Computed values

When SnCdZn2O4 (tin cadmium zinc oxide) (space group #156) is calculated with PET-OMat-S (machine-learned potential) (remark: without LO-TO splitting), the highest-frequency Γ mode without LO–TO splitting is 498 cm⁻¹.